Computed values

At the r²SCAN+D3(BJ) level, Sn$_2$TiSSe$_5$ (P3m1) shows a ΔE$_f$ of -0.73 eV atom⁻¹.

According to DFT (r2SCAN), AlBN2 (Amm2) (remark: doubtful: it includes the strain energy of another functional's geometry) has a ΔE$_f$ of -0.91 eV atom⁻¹.

According to r²SCAN+rVV10, Mn$_2$Pb$_2$Te$_5$ (P$\bar{3}$m1) (remark: doubtful: it includes the strain energy of another functional's geometry) has a ΔE$_f$ of -0.40 eV atom⁻¹.

At the revPBE level, La2PdNiGa4 (Amm2) shows a ΔE$_f$ of -0.67 eV atom⁻¹.